According to PET-MAD-S 1.6 (machine-learned potential), InBN2 (P-4m2) (at 3 GPa) has a mean atomic volume of 9.8 Å^3/atom. At the DFT (PBEsol) level, LaCoPoO6 (P312) (remark: without LO-TO splitting) shows a maximum zone-center phonon frequency (no LO-TO splitting) of 640 cm⁻¹. According to r2SCAN meta-GGA, TaAu5 (P4/mmm) (remark: doubtful) has an intrinsic resistivity at 300 K of 13.3 μΩ cm. According to r2SCAN meta-GGA, CdInGaSe2Te2 (C2, #5) (+2.4% uniaxial deformation along [001], cell otherwise fixed) has a static dielectric constant of 10.8. At the r²SCAN+D3(BJ)-ATM level, ordered Cs0.2K0.4Rb0.4F (C2/m, #12) (uniaxial strain ε = -2% along [001]) shows an E_strain of 0.685 meV per atom and an applied uniaxial stress (σ > 0 for tension) of -0.495 GPa. According to PET-OMat-S (machine-learned potential), HfTaIr4Zn2 (P4/mmm, #123) has a C44 of 107.3 GPa, a ν_VRH of 0.335, a longitudinal acoustic velocity (polycrystalline average) of 4.411 km/s, a transverse wave speed cT in a polycrystalline solid of 2.197 km/s and an elastic Debye temperature θD of 294.5 K. At the HSE06 hybrid DFT level, Be3PbS3Se (P3m1) (remark: without LO-TO splitting) shows a maximum zone-center phonon frequency (no LO-TO splitting) of 544 cm⁻¹. According to optPBE-vdW, RbCdP (P4/nmm, #129) has an incompressibility of 28 GPa. According to DFT (PBEsol), InAl5AsSb5 (P3m1, #156) (under 1.5 GPa pressure) has a lowest zone-center optical phonon frequency (negative if imaginary) of 29.29 cm⁻¹. According to DFT (PBEsol), Ti4Ru (I4/m, #87) (keeping the Zr4Ru lattice) has an electronic DOS in a window of about ±0.2 eV centered on the Fermi energy of 1.685 states/eV per atom. At the HSE06 hybrid DFT level, Ti2CuAl (Amm2, #38) shows a calculated electronic band gap of 0.00 eV. At the PBE0 level, chalcopyrite CuBSe2 (I-42d, #122) shows a calculated electronic band gap of 3.09 eV.